{"compound": "α-cristobalite SiO2(101) at 4.9 NH2/nm²", "system": "etch step (*O)3Si(NH2) + HF(g) + H2O(g) → (*O)3SiF + H2O(g) + NH3(g) (HF replacing NH2, with H2O as the proton's relay), 1.63 nm² cell", "method": "r²SCAN+rVV10", "remark": "the surface is metastable, as it has a lower form", "energy of the highest occupied state of the initial slab, referenced to vacuum [eV]": -5.93, "energy of the lowest unoccupied state of the initial slab, referenced to vacuum [eV]": -0.50, "highest occupied orbital energy ε_HOMO of the slab relative to E_vac (post-step, any volatile product removed) [eV]": -5.85, "lowest unoccupied orbital energy ε_LUMO of the slab relative to E_vac (post-step, any volatile product removed) [eV]": -0.68}